Simulation summary

According to HSE, Mn on Si's site in Si2N2O in Cmc21 (charge +1, spin 1, about C1 symmetry) has a total spin population on the Mn atoms of 1.93 electrons, a total spin population on the N atoms of -0.01 electrons, a total spin population on the O atoms of 0.02 electrons and a total spin population on the Si atoms of 0.05 electrons.